Calculated properties

cuprite (dicopper oxide), P at the Cu position (P_Cu), 1/32 substitution / GGA-PBEsol (remark: doubtful: the moment doesn't fit the electron count, so bands are partly filled on this k-mesh) / total spin moment per cell: 1.407 μB / max. atomic spin moment m_s: 0.213 μB
AuCu3-type YPd3, (111) facet, 9.4 Å thick film / r2SCAN+SOC / work function φ: 4.0 eV
BaAl2Si2 (No. 139) / GGA-PBEsol / lattice parameter along the a axis: 4.261 Å / lattice constant c: 11.69 Å / volumetric mass density: 3.873 g/cc / ⟨d_NN⟩: 2.719 Å / shortest interatomic contact: 2.557 Å
GaPO2S2 (No. 1), Sb at the S position (Sb_S) (site 1 of 2), 1/12 substitution / r2SCAN+rVV10 (remark: doubtful) / theoretical maximum bandgap in the neighbourhood of the Fermi energy: 1.179 eV
Pd13In3 (No. 38), Zn at the In position (Zn_In) (next to 1 In and 11 Pd), 1/6 substitution / GGA-PBEsol / energy of substitution: 0.5 eV
Cu4SnPb7 (No. 215) / GGA-PBEsol / frequency of the highest optical mode at Γ in the computed cell: 126.4 cm-1 / excess enthalpy over a mechanical mixture of Fm-3m CuSn2 and Fm-3m CuPb2: 3.042 meV/atom
HfPtSi2 (No. 31), neutral Pt vacancy (V_Pt), pure-element reservoirs, 32-atom supercell / MACE-MPA-0 (machine-learned potential) / E_f: 1.7 eV
HgGa4P4Se (No. 8) / HSE / theoretical maximum bandgap in the neighbourhood of the Fermi energy: 1.655 eV / theoretical HOMO-LUMO gap: 1.655 eV